First-principles data

compound  space group  method  volume [Å³ per atom]
KCaAsO4·8H2O  Amm2  r2SCAN+rVV10  9.3